Calculated properties

Sr2CaAl9 [R-3m], Y substituting for Sr, 1 in 8 | PET-MAD-S 1.6 (machine-learned potential) | substitutional energy -0.75 eV
Ti₆MoFe intermetallic [I4/mmm, no. 139], W(Mo) defect, 1 in every 4 substituted | DFT (PBEsol) | substitutional energy 0.44 eV
hafnium titanium tantalum germanide (HfTiTa₂Ge₂) [I4mm, no. 107], Sc(Ta) defect, 1 in every 10 substituted | r2SCAN meta-GGA | substitutional energy 0.35 eV
YInGeS₄ [P2₁, no. 4], Zr(Y) defect, 1 in every 4 substituted | PET-OMat-S (machine-learned potential) | substitutional energy 1.53 eV
Sr₅Zn₆ intermetallic [C2/m, no. 12], Li(Zn) defect (site 3 of 3), 1 in every 18 substituted | N12 (remark: doubtful: it includes the strain energy of another functional's geometry) | substitutional energy 0.38 eV
InGa₃PAs₃ [P3m1, no. 156], S(P) defect, 1 in every 4 substituted | DFT-LDA (remark: doubtful: it includes the strain energy of another functional's geometry) | substitutional energy 0.03 eV
Pt₃Cu₂Al₁₀ intermetallic [I4/mmm, no. 139], Co(Cu) defect, 1 in every 4 substituted | DFT (PBEsol) | substitutional energy -0.33 eV
Cd₇Se₃Te₄ [P1, no. 1], As(Te) defect (site 2 of 4), 1 in every 8 substituted | HSE06 hybrid DFT (remark: doubtful: it includes the strain energy of another functional's geometry) | substitutional energy 1.86 eV
Zr4Bi2Sb [I-42d], Cd substituting for Sb, 1 in 4 | r2SCAN meta-GGA | substitutional energy 1.73 eV
La2AsBi [R-3m], S substituting for Bi, 1 in 7 | HSE06 hybrid DFT | substitutional energy -2.17 eV
hexagonal WSi₂, Br(Si) defect, 1 in every 18 substituted | vdW-DF3-opt1 (remark: doubtful: it includes the strain energy of another functional's geometry) | substitutional energy 4.75 eV
La2Pt3Sn [P63/mmc], In substituting for Sn, 1 in 6 | HSE06 hybrid DFT (remark: doubtful: it includes the strain energy of another functional's geometry) | substitutional energy 0.54 eV
scandium carbide (Sc₄C₃) [I4̄3d, no. 220], Sb(C) defect, 1 in every 12 substituted | HSE06 hybrid DFT (remark: doubtful: it includes the strain energy of another functional's geometry) | substitutional energy 2.66 eV
ζ-Cu₁₀Sn₃ [P6₃/m, no. 176], Li(Cu) defect (site 1 of 4), 1 in every 20 substituted | r2SCAN+rVV10 | substitutional energy -0.73 eV
Ti4AuC2As [P-6m2], Li substituting for Au, 1 in 4 | MACE-MPA-0 (machine-learned potential) | substitutional energy 0.70 eV
CsHPtF₆ [C2, no. 5], Fe(Pt) defect, 1 in every 4 substituted | r2SCAN meta-GGA | substitutional energy -3.54 eV
V₅Al₃ intermetallic [C2/m, no. 12], Mo(V) defect (next to 4 Al and 8 V), 1 in every 20 substituted | HSE06 hybrid DFT | substitutional energy 0.24 eV
L10 CoPt, Mo(Co) defect, 1 in every 16 substituted | r2SCAN meta-GGA | substitutional energy -0.28 eV
ZrAuGa intermetallic [Pnma, no. 62], Pb(Ga) defect, 1 in every 8 substituted | HSE06 hybrid DFT (remark: doubtful: it includes the strain energy of another functional's geometry) | substitutional energy 1.60 eV
Zr6FeAs2 [P31m], Si substituting for As, 1 in 6 | r2SCAN+rVV10 | substitutional energy 1.02 eV
Ba2InGaO5 [Ima2], Zn substituting for Ga, 1 in 4 | MACE-MPA-0 (machine-learned potential) | substitutional energy 2.21 eV
anatase (TiO₂), Bi(Ti) defect, 1 in every 10 substituted | DFT (PBEsol) | substitutional energy 7.67 eV
ScCu₃Ga₂ intermetallic [P6₃/mmc, no. 194], Hf(Sc) defect, 1 in every 6 substituted | r2SCAN meta-GGA | substitutional energy 0.36 eV
OsGa2 [Fddd], Cd substituting for Ga, 1 in 24 | PET-OMAD-S (machine-learned potential) | substitutional energy 1.46 eV